VNbO4F2 in P21 | r2SCAN+rVV10 | calculated minimum direct band gap: 2.04 eV
barium zirconium sulfide (Ba2ZrS4) in I4/mmm | HSEsol | calculated minimum direct band gap: 1.41 eV | calculated E_g^SOC: 1.25 eV | density ρ: 4.33 g/cm^3 | formation energy with respect to competing phases: -2 meV atom⁻¹
BaYAuTeSe2 in Cmcm | DFT-HSE06 | calculated minimum direct band gap: 1.60 eV | calculated E_g^SOC: 1.44 eV
cristobalite-type BPO4 in I-4 | r2SCAN0 | calculated minimum direct band gap: 11.02 eV | density ρ: 2.81 g/cm^3 | formation energy with respect to competing phases: -200 meV atom⁻¹; vs measured: density 2.81 g/cm³